{"compound": "cubic Ag₄I₃Cl", "space_group": "Pm3̄m, no. 221", "method": "PBE", "conduction-band effective mass [mₑ]": 0.30}
{"compound": "orthorhombic MnTiO₃", "space_group": "Imma, no. 74", "method": "PBEsol", "remark": "not the ground state; doubtful: the gap is so narrow that the bands may be inverted", "conduction-band effective mass [mₑ]": 0.82}
{"compound": "fluorite CdF2", "space_group": "Fm-3m", "system": "-4.5% uniaxial strain along [110], other dimensions held", "method": "r²SCAN", "conduction-band effective mass [mₑ]": 0.40, "lab value": "unstrained CdF2 (Fm-3m): electron mass = 0.4 m_e"}
{"compound": "orthorhombic Cs₂Pb₂Br₃I₃", "space_group": "Pmmm, no. 47", "system": "at 0.5 GPa", "method": "r²SCAN", "conduction-band effective mass [mₑ]": 0.18}
{"compound": "monoclinic K₂MgHfO₄", "space_group": "C2/m, no. 12", "method": "PBEsol", "conduction-band effective mass [mₑ]": 0.75}
{"compound": "orthorhombic Sn₃SiO₈", "space_group": "Cmmm, no. 65", "system": "uniaxial strain ε = +3% along [001]", "method": "GLLB-SC", "conduction-band effective mass [mₑ]": 0.25}
{"compound": "Sr3Zr2SnO9", "space_group": "P4/mmm", "system": "at 4 GPa", "method": "revPBE", "conduction-band effective mass [mₑ]": 0.43}
{"compound": "delafossite CuAlO₂", "space_group": "R3̄m, no. 166", "method": "LDA", "conduction-band effective mass [mₑ]": 0.70}
{"compound": "monoclinic MgZnAs₂O₇", "space_group": "C2/m, no. 12", "system": "C2 configuration, 67% heteroatomic pairs", "method": "PBE+D4", "conduction-band effective mass [mₑ]": 0.35}
{"compound": "Na4Br3Cl", "space_group": "Pm-3m", "system": "at 1 GPa", "method": "rev-vdW-DF2", "conduction-band effective mass [mₑ]": 0.32}
{"compound": "InGaS₂", "system": "2D sheet, under an in-plane biaxial strain of -1%", "method": "optB86b-vdW", "conduction-band effective mass [mₑ]": 0.23}
{"compound": "hexagonal RbNaBeF₄", "space_group": "P6₃, no. 173", "system": "in the KNaBeF₄ lattice", "method": "r²SCAN", "conduction-band effective mass [mₑ]": 0.62}